DFT results

We ran DFT-PBEsol on Ag4NiO2F (C2/m) and found that its V/N is 12.7 Å³ per atom.
We ran DFT (r2SCAN) on orthorhombic Mn2CuH5 (Imm2, #44) and found that its net magnetic moment μ is 0.75 μB per atom.
When trigonal CaMg3Zn2P4 (P-3m1, #164) is calculated with an optimally tuned hybrid (PBE-based), the tuned percentage of short-range HF exchange is 23.8 % and the spread Ω of the Wannier function used in the optimal tuning is 3.12 Å².
We ran r2SCAN+rVV10 on orthorhombic RbNb3O2N4 (Cmcm, #63) and found that its density ρ is 4.87 g/cm^3, its energy relative to competing phases is 33 meV/atom and its cohesive energy of the solid is 6.24 eV atom⁻¹.